## the reaction cyclo[CH2CHCHCHCHCHCHCH]* → cyclo[CHCHCHCHCHCHCHCH]* + H* on Cu(111)
RPBE//rev-vdW-DF2 results
activation barrier from the adsorbed reactant: 0.71 eV

## sinoite (disilicon dinitride oxide), V_Si-V_N, charge 0, spin 1/2, about C1 symmetry, nucleus: N with 2 Si at 1.71 to 1.72 Å, with the most spin
r²SCAN on HSE06 geometries results
quadrupole coupling eQVzz/h of ¹⁴N: 5.27 MHz
net spin on the atom (in its Voronoi cell): 0.834 electrons

## rutile-phase TiO₂ doped substitutionally with 1 Pb in place of Ti and interstitially with 2 H per 8 formula units, lowest-energy configuration found, relaxed at zero stress, space group Cm, ideal rutile axes a ≤ b, single domain, clamped, 0 K
r²SCAN+rVV10 with PBEsol's Born charges and ε∞ results
remark: this method missed its lab check; undoped rutile TiO2 comes out much too soft
mean static permittivity: 39.2
static permittivity along a: 37.0
static permittivity along b: 42.1
static permittivity along c: 38.5

## gaseous CuCl(N2), name: chloro(dinitrogen)copper
PBE0-D3(BJ)//ωB97X-D3(BJ) results
remark: not checked against measurements
vertical ionization energy: 9.83 eV
adiabatic ionization energy: 9.80 eV
vertical electron affinity: 0.24 eV
adiabatic electron affinity: 0.63 eV
anion vertical detachment energy: 1.28 eV

## the gas-phase dissociative electron attachment e⁻ + SiHMeCl → SiHCl + CH3⁻
PBE0-D3(BJ)//ωB97X-D3(BJ) results
remark: not checked against measurements
thermochemical threshold energy at 0 K: 2.68 eV

## SiON wet-etch step in which HF and H₃O⁺ jointly cleave the Si-O bond of the model cluster Si(NHSiH₃)(OSiH₃)(OH)-OSiH₃ in water, with 3 extra water molecules treated explicitly, 1 mol L⁻¹ preassembled etchant, via an associative pathway
r²SCAN-D4/SMD//B3LYP-D4 results
remark: this method missed its lab check
Gibbs energy barrier at 25 °C (largest rise from the reactants or any minimum reached first): 47.3 kJ/mol
log10 of the Eyring rate per bond in s⁻¹ (25 °C, 1 mol/L of preassociated etchant): 4.5

## t-phase (P42/nmc) Hf₀.₅Zr₀.₅O₂ with Y and Ti dopants on 6.25% and 3.12% of the cation sites and compensating vacancies on 1.56% of the O sublattice, relaxed lattice parameters and positions (zero stress), one Zr₁₅Hf₁₄Y₂TiO₆₃ SQS, no configurational averaging
r²SCAN+rVV10 results
volume per cation site: 33.30 Å³

## Ir/InSe monolayer with one upper-face Se monovacancy (one Ir atom, no substrate)
rev-vdW-DF2 on r²SCAN+rVV10 geometries results
remark: the same calculation in r2SCAN+rVV10 missed its lab check
binding energy (at its deepest site, against the free atom, positive if bound): 7.13 eV
energy relative to the free atom (at the transition state for passing through): -4.07 eV